## (100)-oriented PtGeS surface (space group Pca2_1, #29), film 8.8 angstroms in thickness
LDA results
remark: doubtful: it includes the strain energy of another functional's geometry
surface energy γ: 1.37 J/m^2